Relaxed structures from a DFT study of W substituting for Ru at the Σ7 (321)[-111] symmetric tilt grain boundary in CsCl-type RuAl

They can include metastable forms and reference structures, such as a clean host or a free molecule. Learned potentials proposed many of the starting structures, and made any amorphous part.

A periodic cell (Al90Ru89W), relaxed in r2SCAN with the first 24 atoms held:
180
Lattice="8.6113 -6.4441 0 6.889 6.4441 0 0 0 24.3946" pbc="T T T"
Ru 3.424 -1.049 1.202
Ru 8.591 -1.049 1.202
Ru 13.757 -1.049 1.202
Al 6.037 -1.088 1.291
Al 11.203 -1.088 1.291
Al 7.759 5.356 1.291
Al 5.936 -0.895 22.916
Al 11.103 -0.895 22.916
Al 7.659 5.549 22.916
Ru 3.324 -0.909 22.984
Ru 8.491 -0.909 22.984
Ru 13.658 -0.909 22.984
Al 4.276 -3.051 24.081
Al 9.443 -3.051 24.081
Al 5.999 3.393 24.081
Ru 6.864 -3.088 24.207
Ru 12.03 -3.088 24.207
Ru 8.586 3.356 24.207
Al 7.646 -5.486 24.324
Al 4.201 0.958 24.324
Al 9.368 0.958 24.324
Ru 1.652 1.001 24.379
Ru 6.818 1.001 24.379
Ru 11.985 1.001 24.379
Ru 8.754 -5.125 2.071
Ru 5.309 1.326 2.073
Ru 10.474 1.327 2.067
Al 2.76 1.322 2.181
Al 7.924 1.326 2.18
Al 13.087 1.311 2.182
Ru 5.078 -2.868 2.704
Ru 10.245 -2.87 2.703
Al 7.657 -2.848 2.721
Ru 6.801 3.579 2.711
Al 4.226 3.608 2.771
Al 9.389 3.604 2.758
Ru 1.726 -0.531 3.616
Al 4.321 -0.525 3.635
Ru 6.895 -0.523 3.615
Al 9.495 -0.513 3.632
Ru 12.058 -0.531 3.621
Al 14.651 -0.53 3.641
Al 9.538 -4.668 4.483
Ru 6.943 -4.64 4.455
Ru 3.494 1.802 4.462
Al 6.085 1.794 4.489
Ru 8.656 1.808 4.464
Al 11.25 1.787 4.475
Ru 8.583 -2.372 5.111
Ru 3.424 -2.364 5.168
Al 5.994 -2.352 5.15
Al 11.172 -2.364 5.168
Ru 5.148 4.087 5.193
Al 7.716 4.08 5.168
Al 2.6 -0.056 6.008
Al 12.932 -0.052 6.02
Ru 5.188 -0.045 6.012
Al 7.774 -0.049 6.02
Ru 10.354 -0.041 6.013
Ru 6.902 6.392 6.02
Ru 10.373 -4.196 6.85
Ru 12.105 2.281 6.819
Al 7.806 -4.184 6.854
Ru 6.935 2.247 6.86
Al 9.523 2.248 6.874
Al 4.357 2.275 6.871
Al 9.428 -1.927 7.368
Al 4.293 -1.886 7.527
Ru 6.89 -1.901 7.575
Ru 11.998 -1.876 7.648
Al 6.007 4.55 7.561
Ru 8.606 4.541 7.571
Al 0.888 0.412 8.401
Ru 3.473 0.403 8.402
Al 6.035 0.405 8.392
Ru 13.83 0.425 8.417
Al 11.285 0.501 8.359
Ru 8.728 0.296 8.522
Al 11.376 -3.761 9.228
Al 6.124 -3.718 9.227
Al 7.863 2.752 9.238
Ru 8.803 -3.555 9.33
Ru 5.284 2.751 9.302
Ru 10.434 2.779 9.278
Al 7.408 -1.467 9.937
Al 2.436 -1.409 9.902
W 10.024 -1.443 9.935
Al 12.838 -1.437 9.926
Ru 5.004 -1.467 9.983
Ru 6.813 5.001 9.975
Al 7.802 -5.445 10.727
Al 4.345 0.977 10.729
Ru 1.774 1.026 10.813
Ru 6.959 0.979 10.785
Ru 12.123 0.975 10.803
Al 9.524 1.147 10.829
Ru 8.739 -0.941 12.008
Ru 6.892 -3.317 12.096
Ru 3.47 -0.933 12.132
Al 6.077 -0.911 12.127
Ru 13.838 -0.932 12.147
Ru 3.442 3.119 12.082
Al 6.027 3.091 12.052
Ru 8.599 3.146 12.141
Al 7.813 5.549 12.123
Al 11.324 -0.913 12.167
Al 11.204 3.101 12.155
Al 9.472 -3.357 12.304
Ru 1.804 1.008 13.442
Ru 6.958 1.023 13.406
Ru 12.125 1.034 13.44
Al 7.799 -5.41 13.513
Al 4.359 1.026 13.507
Al 9.516 0.999 13.528
Ru 5.086 -1.384 14.271
Al 7.659 -1.355 14.32
Ru 10.252 -1.396 14.268
Ru 6.797 5.064 14.279
Al 2.468 -1.372 14.362
Al 12.807 -1.356 14.376
Ru 8.685 -3.616 14.946
Ru 5.255 2.834 14.929
Ru 10.416 2.824 14.931
Al 6.119 -3.62 14.986
Al 11.287 -3.635 14.987
Al 7.843 2.811 14.972
Al 0.857 0.497 15.834
Ru 3.453 0.503 15.831
Al 6.026 0.501 15.821
Ru 8.608 0.503 15.826
Al 11.185 0.492 15.836
Ru 13.782 0.51 15.836
Ru 6.859 -1.801 16.647
Al 4.266 -1.8 16.677
Al 9.433 -1.795 16.68
Ru 12.02 -1.808 16.665
Al 5.984 4.648 16.685
Ru 8.575 4.634 16.663
Al 7.769 -4.078 17.38
Ru 10.34 -4.089 17.385
Al 4.33 2.362 17.369
Ru 6.896 2.357 17.383
Al 9.494 2.358 17.371
Ru 12.061 2.354 17.383
Ru 8.596 -6.385 18.217
Al 2.569 0.058 18.214
Ru 5.152 0.058 18.213
Al 7.734 0.059 18.214
Ru 10.317 0.058 18.218
Al 12.901 0.058 18.217
Ru 3.402 -2.244 19.049
Al 5.974 -2.248 19.044
Ru 8.568 -2.242 19.052
Al 11.137 -2.249 19.054
Ru 5.123 4.199 19.055
Al 7.693 4.195 19.054
Ru 6.884 -4.523 19.777
Al 9.474 -4.534 19.768
Ru 3.443 1.92 19.775
Al 6.031 1.909 19.767
Ru 8.608 1.921 19.775
Al 11.196 1.911 19.768
Ru 1.686 -0.392 20.596
Al 4.277 -0.377 20.597
Ru 6.852 -0.393 20.594
Al 9.444 -0.375 20.6
Ru 12.02 -0.392 20.597
Al 14.611 -0.375 20.599
Ru 5.065 -2.701 21.471
Al 7.633 -2.712 21.453
Ru 10.232 -2.702 21.474
Al 4.188 3.731 21.455
Ru 6.786 3.742 21.475
Al 9.356 3.732 21.453
Al 2.63 1.482 22.096
Al 7.797 1.482 22.096
Al 12.963 1.484 22.097
Ru 8.64 -4.95 22.178
Ru 5.195 1.493 22.177
Ru 10.362 1.495 22.178

A periodic cell (Al90Ru89W), relaxed in r2SCAN with the first 24 atoms held:
180
Lattice="8.6113 -6.4441 0 6.889 6.4441 0 0 0 24.3946" pbc="T T T"
Ru 3.424 -1.049 1.202
Ru 8.591 -1.049 1.202
Ru 13.757 -1.049 1.202
Al 6.037 -1.088 1.291
Al 11.203 -1.088 1.291
Al 7.759 5.356 1.291
Al 5.936 -0.895 22.916
Al 11.103 -0.895 22.916
Al 7.659 5.549 22.916
Ru 3.324 -0.909 22.984
Ru 8.491 -0.909 22.984
Ru 13.658 -0.909 22.984
Al 4.276 -3.051 24.081
Al 9.443 -3.051 24.081
Al 5.999 3.393 24.081
Ru 6.864 -3.088 24.207
Ru 12.03 -3.088 24.207
Ru 8.586 3.356 24.207
Al 7.646 -5.486 24.324
Al 4.201 0.958 24.324
Al 9.368 0.958 24.324
Ru 1.652 1.001 24.379
Ru 6.818 1.001 24.379
Ru 11.985 1.001 24.379
Ru 8.756 -5.128 2.073
Ru 5.316 1.317 2.076
Ru 10.479 1.318 2.072
Al 2.761 1.311 2.179
Al 7.931 1.312 2.184
Al 13.094 1.311 2.181
Ru 5.092 -2.879 2.7
Ru 10.26 -2.876 2.702
Ru 6.816 3.563 2.708
Al 7.68 -2.844 2.76
Al 4.234 3.6 2.753
Al 9.402 3.598 2.768
Ru 1.732 -0.539 3.619
Al 4.328 -0.544 3.627
Ru 6.902 -0.537 3.62
Al 9.496 -0.539 3.635
Ru 12.064 -0.537 3.619
Al 14.66 -0.542 3.624
Ru 6.953 -4.654 4.457
Al 9.551 -4.651 4.477
Ru 3.512 1.791 4.45
Al 6.109 1.781 4.502
Ru 8.668 1.786 4.466
Al 11.262 1.778 4.488
Ru 3.444 -2.371 5.178
Al 6.008 -2.382 5.155
Ru 8.611 -2.371 5.176
Al 11.183 -2.38 5.17
Ru 5.167 4.064 5.163
Al 7.738 4.054 5.17
Al 2.621 -0.06 6.009
Ru 5.193 -0.066 5.996
Al 7.778 -0.061 6.016
Ru 10.361 -0.074 6.016
Al 12.944 -0.073 6.007
Ru 6.931 6.391 5.983
Ru 10.392 -4.204 6.85
Al 4.365 2.239 6.836
Ru 12.115 2.238 6.848
Al 7.827 -4.216 6.853
Ru 6.909 2.249 6.936
Al 9.547 2.241 6.85
Al 4.324 -1.893 7.543
Al 6.049 4.596 7.463
Ru 6.923 -1.944 7.558
Al 9.494 -1.914 7.557
Ru 12.099 -1.947 7.604
Ru 8.638 4.546 7.582
Al 6.054 0.278 8.337
Al 0.881 0.373 8.379
Ru 3.496 0.44 8.421
Ru 8.641 0.386 8.423
Al 11.218 0.368 8.381
Ru 13.818 0.385 8.399
Al 6.201 -3.726 9.238
Al 8.115 2.72 9.206
Ru 8.737 -3.736 9.288
Al 11.298 -3.713 9.269
Ru 10.536 2.725 9.285
W 5.488 2.744 9.483
Al 7.675 -1.478 9.898
Al 2.54 -1.443 9.905
Al 12.767 -1.358 9.918
Ru 6.756 4.785 9.931
Ru 5.137 -1.498 9.966
Ru 10.268 -1.482 9.975
Al 7.79 -5.513 10.714
Al 9.543 0.942 10.721
Ru 6.862 1.088 10.694
Al 4.251 0.811 10.781
Ru 1.748 0.941 10.786
Ru 12.124 0.991 10.798
Ru 3.492 3.094 11.936
Al 9.505 -3.331 12.049
Ru 8.612 3.079 11.997
Ru 6.904 -3.32 12.057
Al 6.078 -0.91 12.103
Ru 8.632 -0.93 12.129
Al 11.255 -0.932 12.125
Ru 13.806 -0.927 12.137
Al 11.222 3.089 12.084
Al 7.779 5.492 12.115
Ru 3.427 -1.01 12.202
Al 6.063 3.133 12.387
Ru 1.767 1.03 13.402
Ru 6.933 1.002 13.411
Ru 12.108 1.028 13.416
Al 7.778 -5.386 13.491
Al 9.493 1.045 13.496
Al 4.326 1.054 13.509
Ru 10.212 -1.366 14.267
Ru 5.048 -1.347 14.264
Ru 6.777 5.107 14.296
Al 2.418 -1.316 14.415
Al 7.6 -1.344 14.353
Al 12.775 -1.33 14.367
Ru 8.679 -3.586 14.918
Ru 5.205 2.863 14.944
Ru 10.386 2.861 14.906
Al 6.094 -3.61 14.962
Al 11.251 -3.619 14.983
Al 7.8 2.824 14.971
Al 0.844 0.536 15.836
Ru 3.436 0.534 15.838
Al 6.01 0.531 15.816
Ru 8.596 0.528 15.822
Al 11.166 0.524 15.823
Ru 13.766 0.533 15.826
Al 4.239 -1.781 16.674
Ru 6.828 -1.789 16.654
Al 9.404 -1.777 16.68
Ru 11.99 -1.785 16.659
Ru 8.544 4.649 16.678
Al 5.955 4.666 16.689
Al 7.756 -4.061 17.366
Ru 10.321 -4.068 17.388
Al 4.309 2.385 17.384
Ru 6.88 2.373 17.386
Al 9.48 2.376 17.363
Ru 12.045 2.373 17.374
Ru 8.58 -6.369 18.216
Al 2.554 0.074 18.218
Ru 5.138 0.071 18.209
Al 7.721 0.073 18.209
Ru 10.303 0.074 18.214
Al 12.887 0.075 18.211
Ru 3.387 -2.233 19.049
Al 5.957 -2.236 19.048
Ru 8.553 -2.231 19.051
Al 11.125 -2.234 19.053
Ru 5.109 4.215 19.056
Al 7.676 4.208 19.063
Ru 6.873 -4.511 19.773
Al 9.461 -4.523 19.769
Ru 3.428 1.932 19.779
Al 6.016 1.919 19.767
Ru 8.596 1.931 19.773
Al 11.186 1.922 19.764
Ru 1.678 -0.383 20.598
Al 4.27 -0.366 20.595
Ru 6.845 -0.384 20.594
Al 9.436 -0.366 20.598
Ru 12.011 -0.382 20.595
Al 14.604 -0.364 20.599
Ru 5.056 -2.694 21.471
Al 7.625 -2.707 21.453
Ru 10.223 -2.694 21.473
Al 4.18 3.737 21.455
Ru 6.778 3.748 21.475
Al 9.348 3.737 21.452
Al 2.625 1.489 22.1
Al 7.793 1.487 22.097
Al 12.96 1.489 22.097
Ru 8.634 -4.944 22.178
Ru 5.191 1.498 22.178
Ru 10.358 1.499 22.177

A periodic cell (Al90Ru89W), relaxed in r2SCAN with the first 24 atoms held:
180
Lattice="8.6113 -6.4441 0 6.889 6.4441 0 0 0 24.3946" pbc="T T T"
Ru 3.424 -1.049 1.202
Ru 8.591 -1.049 1.202
Ru 13.757 -1.049 1.202
Al 6.037 -1.088 1.291
Al 11.203 -1.088 1.291
Al 7.759 5.356 1.291
Al 5.936 -0.895 22.916
Al 11.103 -0.895 22.916
Al 7.659 5.549 22.916
Ru 3.324 -0.909 22.984
Ru 8.491 -0.909 22.984
Ru 13.658 -0.909 22.984
Al 4.276 -3.051 24.081
Al 9.443 -3.051 24.081
Al 5.999 3.393 24.081
Ru 6.864 -3.088 24.207
Ru 12.03 -3.088 24.207
Ru 8.586 3.356 24.207
Al 7.646 -5.486 24.324
Al 4.201 0.958 24.324
Al 9.368 0.958 24.324
Ru 1.652 1.001 24.379
Ru 6.818 1.001 24.379
Ru 11.985 1.001 24.379
Ru 8.759 -5.146 2.073
Ru 5.316 1.302 2.075
Ru 10.479 1.304 2.073
Al 2.765 1.293 2.182
Al 7.931 1.3 2.181
Al 13.097 1.297 2.178
Ru 5.101 -2.891 2.697
Al 7.688 -2.86 2.743
Ru 10.268 -2.896 2.688
Al 4.246 3.583 2.749
Ru 6.824 3.551 2.7
Al 9.412 3.585 2.754
Ru 1.747 -0.563 3.618
Al 4.338 -0.565 3.627
Ru 6.912 -0.559 3.614
Al 9.507 -0.56 3.624
Ru 12.081 -0.558 3.615
Al 14.675 -0.562 3.633
Ru 6.968 -4.677 4.444
Al 9.554 -4.699 4.475
Ru 3.525 1.76 4.452
Al 6.116 1.753 4.484
Ru 8.691 1.764 4.454
Al 11.281 1.757 4.475
Al 6.023 -2.41 5.146
Al 11.181 -2.413 5.115
Ru 3.458 -2.402 5.172
Ru 8.623 -2.402 5.158
Ru 5.181 4.041 5.169
Al 7.748 4.033 5.161
Al 2.626 -0.106 6.008
Ru 5.213 -0.106 6.001
Al 7.791 -0.101 5.998
Ru 10.382 -0.095 5.998
Al 12.973 -0.085 5.997
Ru 6.941 6.336 6.012
Al 7.832 -4.239 6.83
Ru 10.406 -4.235 6.824
Al 4.398 2.195 6.847
Ru 6.962 2.207 6.849
Al 9.556 2.219 6.85
Ru 12.125 2.211 6.838
Ru 12.068 -1.964 7.493
Al 9.488 -1.93 7.534
Ru 6.91 -1.964 7.552
Al 4.32 -1.947 7.56
Al 6.048 4.497 7.562
Ru 8.621 4.488 7.599
Al 6.075 0.345 8.381
Al 0.925 0.356 8.399
Ru 3.503 0.353 8.384
Ru 8.676 0.364 8.37
Al 11.257 0.356 8.389
Ru 13.855 0.36 8.388
Al 6.16 -3.783 9.245
Al 11.33 -3.77 9.21
Ru 8.748 -3.744 9.219
Ru 5.277 2.688 9.273
Al 7.872 2.685 9.27
Ru 10.458 2.658 9.277
Al 12.815 -1.509 9.741
Al 2.571 -1.511 9.902
Al 7.742 -1.522 9.861
Ru 10.338 -1.522 9.95
Ru 5.177 -1.54 9.961
Ru 6.775 4.973 10.115
Al 7.915 -5.459 10.69
Al 4.429 0.843 10.688
Ru 7.048 0.81 10.736
Al 9.587 0.855 10.703
Ru 12.27 0.796 10.833
Ru 1.881 0.911 10.789
Al 6.151 2.809 11.849
Al 11.258 3.014 11.835
Al 9.557 -3.372 11.857
Ru 6.945 -3.373 11.994
Ru 8.676 3.048 11.992
Ru 3.619 3.211 12.016
W 13.831 -1.178 12.103
Al 6.098 -0.98 12.135
Al 7.972 5.475 12.146
Ru 3.544 -1.021 12.193
Ru 8.594 -1.035 12.173
Al 11.109 -0.947 12.158
Ru 6.922 0.995 13.43
Ru 12.105 1.006 13.4
Ru 1.741 1.066 13.41
Al 7.759 -5.31 13.519
Al 4.304 1.093 13.49
Al 9.468 1.054 13.501
Ru 6.666 5.184 14.167
Ru 5.027 -1.3 14.309
Al 2.416 -1.291 14.398
Al 7.588 -1.293 14.41
Ru 10.196 -1.3 14.351
Al 12.703 -1.28 14.463
Ru 8.678 -3.529 14.934
Ru 5.206 2.906 14.913
Al 7.789 2.859 14.942
Ru 10.394 2.886 14.899
Al 6.078 -3.589 14.974
Al 11.251 -3.592 14.99
Al 0.827 0.568 15.83
Ru 3.42 0.559 15.828
Al 5.992 0.575 15.839
Ru 8.591 0.568 15.845
Al 11.166 0.58 15.85
Ru 13.757 0.566 15.834
Ru 8.516 4.677 16.647
Al 4.211 -1.757 16.696
Ru 6.806 -1.763 16.676
Ru 11.97 -1.767 16.708
Al 9.379 -1.749 16.722
Al 5.937 4.688 16.679
Al 7.748 -4.037 17.377
Ru 10.315 -4.047 17.394
Al 4.31 2.399 17.366
Ru 6.874 2.404 17.379
Al 9.475 2.414 17.363
Ru 12.037 2.405 17.395
Ru 8.574 -6.355 18.209
Al 2.542 0.092 18.211
Ru 5.126 0.094 18.219
Al 7.707 0.097 18.222
Ru 10.293 0.101 18.228
Al 12.883 0.105 18.223
Ru 3.374 -2.213 19.058
Al 5.945 -2.214 19.065
Ru 8.539 -2.215 19.069
Al 11.106 -2.219 19.079
Ru 5.096 4.231 19.055
Al 7.666 4.229 19.057
Ru 6.866 -4.493 19.784
Al 9.453 -4.515 19.769
Ru 3.421 1.946 19.776
Al 6.011 1.937 19.765
Ru 8.588 1.95 19.776
Al 11.178 1.94 19.775
Ru 1.674 -0.37 20.6
Al 4.264 -0.351 20.6
Ru 6.839 -0.366 20.603
Ru 12.007 -0.369 20.602
Al 14.6 -0.35 20.595
Al 9.431 -0.349 20.605
Ru 5.048 -2.684 21.475
Al 7.616 -2.7 21.463
Ru 10.215 -2.689 21.479
Al 4.174 3.744 21.456
Al 9.341 3.745 21.455
Ru 6.771 3.758 21.473
Al 2.626 1.495 22.1
Al 7.792 1.499 22.101
Al 12.958 1.498 22.103
Ru 8.634 -4.94 22.181
Ru 5.19 1.508 22.18
Ru 10.355 1.507 22.182

A periodic cell (Al90Ru89W), relaxed in r2SCAN with the first 24 atoms held:
180
Lattice="8.6113 -6.4441 0 6.889 6.4441 0 0 0 24.3946" pbc="T T T"
Ru 3.424 -1.049 1.202
Ru 8.591 -1.049 1.202
Ru 13.757 -1.049 1.202
Al 6.037 -1.088 1.291
Al 11.203 -1.088 1.291
Al 7.759 5.356 1.291
Al 5.936 -0.895 22.916
Al 11.103 -0.895 22.916
Al 7.659 5.549 22.916
Ru 3.324 -0.909 22.984
Ru 8.491 -0.909 22.984
Ru 13.658 -0.909 22.984
Al 4.276 -3.051 24.081
Al 9.443 -3.051 24.081
Al 5.999 3.393 24.081
Ru 6.864 -3.088 24.207
Ru 12.03 -3.088 24.207
Ru 8.586 3.356 24.207
Al 7.646 -5.486 24.324
Al 4.201 0.958 24.324
Al 9.368 0.958 24.324
Ru 1.652 1.001 24.379
Ru 6.818 1.001 24.379
Ru 11.985 1.001 24.379
Ru 8.755 -5.129 2.072
Ru 5.31 1.317 2.072
Ru 10.476 1.318 2.072
Al 2.76 1.314 2.181
Al 7.927 1.314 2.181
Al 13.094 1.314 2.179
Ru 5.091 -2.876 2.705
Ru 10.258 -2.876 2.703
Ru 6.814 3.568 2.706
Al 7.68 -2.844 2.756
Al 4.236 3.599 2.757
Al 9.401 3.599 2.758
Ru 1.734 -0.539 3.619
Al 4.328 -0.538 3.63
Ru 6.899 -0.537 3.616
Al 9.495 -0.536 3.63
Ru 12.067 -0.537 3.615
Al 14.661 -0.539 3.63
Ru 6.952 -4.651 4.454
Al 9.542 -4.667 4.48
Ru 3.508 1.789 4.457
Al 6.098 1.778 4.481
Ru 8.674 1.792 4.458
Al 11.264 1.779 4.482
Al 11.173 -2.381 5.143
Ru 3.443 -2.372 5.173
Al 6.011 -2.378 5.157
Ru 8.611 -2.372 5.171
Ru 5.168 4.07 5.173
Al 7.734 4.065 5.162
Al 2.608 -0.069 6.01
Ru 5.192 -0.066 6.008
Al 7.772 -0.07 6.004
Ru 10.357 -0.066 6.008
Al 12.943 -0.062 5.993
Ru 6.915 6.376 6.008
Al 7.82 -4.19 6.846
Ru 10.387 -4.202 6.84
Ru 6.941 2.241 6.844
Ru 12.106 2.245 6.844
Al 4.375 2.243 6.857
Al 9.538 2.252 6.858
Ru 12.058 -1.914 7.533
Al 4.301 -1.901 7.552
Ru 6.893 -1.921 7.567
Al 9.468 -1.909 7.558
Al 6.031 4.537 7.558
Ru 8.612 4.529 7.578
Al 0.889 0.387 8.393
Ru 3.474 0.404 8.398
Al 6.048 0.387 8.389
Ru 8.64 0.401 8.385
Al 11.214 0.392 8.39
Ru 13.816 0.409 8.37
Al 6.149 -3.731 9.246
Al 11.324 -3.7 9.217
Ru 8.716 -3.737 9.279
Ru 5.27 2.731 9.291
Al 7.87 2.729 9.252
Ru 10.446 2.73 9.282
Al 12.844 -1.424 9.809
Al 2.515 -1.452 9.895
Al 7.694 -1.48 9.882
Ru 5.132 -1.491 9.958
Ru 10.295 -1.486 9.959
Ru 6.848 4.977 9.987
Al 7.8 -5.545 10.704
Al 4.411 0.905 10.696
Al 9.54 0.942 10.699
Ru 6.993 0.922 10.775
Ru 12.157 0.929 10.789
Ru 1.833 1.023 10.799
Al 6.189 3.054 11.935
Al 9.426 -3.29 11.974
Al 11.234 3.1 11.986
Ru 6.895 -3.375 12.066
Ru 13.605 -1.143 12.133
Al 6.039 -0.951 12.129
Ru 3.436 -0.925 12.137
Ru 8.554 -0.921 12.139
Al 11.069 -0.819 12.136
Ru 8.667 3.124 12.059
W 3.517 3.216 12.08
Al 7.786 5.549 12.129
Ru 6.926 1.031 13.414
Ru 12.11 1.023 13.419
Ru 1.791 1.115 13.405
Al 7.76 -5.451 13.508
Al 4.356 0.996 13.536
Al 9.486 1.044 13.504
Ru 5.06 -1.383 14.297
Ru 10.219 -1.362 14.313
Ru 6.778 5.077 14.265
Al 2.44 -1.331 14.354
Al 7.614 -1.346 14.366
Al 12.767 -1.306 14.424
Ru 8.69 -3.605 14.908
Ru 5.243 2.86 14.913
Ru 10.419 2.853 14.911
Al 6.119 -3.628 14.977
Al 11.289 -3.598 15.002
Al 7.835 2.827 14.968
Al 0.842 0.517 15.827
Ru 3.427 0.526 15.829
Al 6.004 0.521 15.833
Ru 8.597 0.525 15.831
Al 11.172 0.526 15.837
Ru 13.773 0.529 15.845
Ru 8.556 4.655 16.649
Al 4.243 -1.779 16.692
Ru 6.836 -1.792 16.659
Al 9.408 -1.787 16.692
Ru 12.003 -1.786 16.69
Al 5.974 4.662 16.685
Al 7.767 -4.059 17.371
Ru 10.33 -4.075 17.386
Al 4.322 2.376 17.366
Ru 6.885 2.369 17.383
Al 9.485 2.382 17.363
Ru 12.051 2.373 17.384
Ru 8.584 -6.371 18.215
Al 2.555 0.069 18.215
Ru 5.139 0.074 18.216
Al 7.722 0.07 18.216
Ru 10.303 0.074 18.217
Al 12.891 0.078 18.227
Al 7.684 4.209 19.047
Ru 3.388 -2.233 19.055
Al 5.96 -2.235 19.052
Ru 8.555 -2.233 19.057
Al 11.123 -2.237 19.064
Ru 5.113 4.21 19.054
Ru 6.877 -4.51 19.777
Al 9.465 -4.525 19.77
Ru 3.432 1.931 19.774
Al 6.021 1.919 19.768
Ru 8.598 1.933 19.773
Al 11.187 1.92 19.768
Ru 1.68 -0.385 20.596
Al 4.272 -0.365 20.599
Ru 6.846 -0.383 20.598
Al 9.438 -0.364 20.6
Ru 12.013 -0.383 20.599
Al 14.605 -0.365 20.598
Ru 5.057 -2.695 21.473
Al 7.626 -2.708 21.458
Ru 10.224 -2.695 21.476
Al 4.182 3.736 21.455
Ru 6.78 3.749 21.472
Al 9.348 3.736 21.455
Al 2.628 1.488 22.096
Al 7.794 1.488 22.097
Al 12.961 1.489 22.098
Ru 8.638 -4.947 22.179
Ru 5.192 1.499 22.18
Ru 10.359 1.5 22.179
